clean NiSi(010) surface (indexed in Pnma with b as the shortest axis), surface Ni atom (bonded to 5 Si, and to Al of the adsorbate; 0.1 Å below the adsorbate-free surface's top heavy atom) beside intact adsorbed AlMe2Cl, adsorbed at an areal density of 0.89/nm² by r2SCAN ΔSCF on r2SCAN+rVV10 geometries (remark: its lab check passed, but had no case like this; the thin slab distorts; the surface is metastable, as it has a lower form; at best metastable, as a reacted form is lower) => Ni 2p3/2 BE shift from the substrate signal -0.36 eV, initial-state contribution to the substrate-referenced nickel 2p3/2 binding-energy shift -0.41 eV, final-state (screening) contribution to the Ni 2p3/2 binding energy shift from the substrate line 0.05 eV